First-principles data

Experimentally, unstrained Nb2AlC (211 MAX phase, P63/mmc) has a resistivity of 39 μΩ cm (300 K). Experimentally, unstrained Nb2AlC (P63/mmc) has a resistivity of 29 μΩ cm (300 K). Within DFT-PBEsol, Nb2AlC MAX phase (P63/mmc) (+1.2% uniaxial strain along [0001]) is found to have a basal-plane ρ$_{e}$-ph at 300 K of 11.93 uOhm cm, a c-axis resistivity due to electron-phonon scattering at 300 K of 57.08 uOhm cm, an electron-phonon coupling constant λ of 0.340 and an electronic MFP λ$_{e}$ (T = 300 K) of 8.726 nm.